DFT results

Within PBEsol, AlIn₂N₂Sb (space group No. 164) is found to have a density of states within about 0.2 eV of the Fermi level of 0.176 states/eV per atom.
Mo2CrNbN4 (space group P-3m1) was studied in HSE06, where its elastic constant C33 equals 781.5 GPa, its elastic constant C44 equals 239.2 GPa, its Poisson's ratio (Hill average) equals 0.217, its longitudinal speed of sound in a polycrystal equals 8.820 km/s, its transverse speed of sound in a polycrystal equals 5.301 km/s and its elastic Debye temperature equals 821.2 K.